Within r2SCAN+D3(BJ)-ATM, CaMgO₂ (calcium magnesium oxide) [Pmmn, no. 59] (+0.8% biaxial strain in the (001) plane) (remark: without LO-TO splitting) is found to have a highest phonon wavenumber at q = 0 (without LO–TO splitting) of 547 1/cm. NbMoPd [P4/nmm, no. 129] was studied in PBEsol (remark: without LO-TO splitting), where its highest phonon wavenumber at q = 0 (without LO–TO splitting) equals 264 1/cm. Within MGGAC, KMg4P3 [P4/mmm] is found to have a computed energy band gap of 1.96 eV. RbLi₂Sb [Fm-3m, no. 225] was studied in PBEsol, where its ΔHf equals -0.44 eV per atom.